formula	symmetry	case	method	result
CsRb2Ag2GaSeS3	P21/c	temperature: 300	Boltzmann equation in r2SCAN+rVV10	average frequency-normalised phonon broadening at 300 K from r2SCAN including dispersion interactions 10.5 %
CdZn2I6	Pc	temperature: 300	Boltzmann equation in r2SCAN+rVV10	average frequency-normalised phonon broadening at 300 K from r2SCAN including dispersion interactions 8.7 %
Sr11GaBi6Sb3	Iba2	temperature: 300	Boltzmann equation in r2SCAN+rVV10	average frequency-normalised phonon broadening at 300 K from r2SCAN including dispersion interactions 2.1 %; relative coherence contribution to the lattice thermal conductivity at 300 K (dispersion-corrected r2SCAN) 32 %
K10Cd4Si4S17	R3c	temperature: 300	Boltzmann equation in r2SCAN+rVV10	average frequency-normalised phonon broadening at 300 K from r2SCAN including dispersion interactions 10.3 %
Mg2Zn2N2IBr	Pbca	temperature: 300	Boltzmann equation in r2SCAN+rVV10	average frequency-normalised phonon broadening at 300 K from r2SCAN including dispersion interactions 9.3 %
Rb2Mn3Te4	Ibam	temperature: 300	Boltzmann equation in r2SCAN+rVV10	average frequency-normalised phonon broadening at 300 K from r2SCAN including dispersion interactions 2.0 %; relative coherence contribution to the lattice thermal conductivity at 300 K (dispersion-corrected r2SCAN) 11 %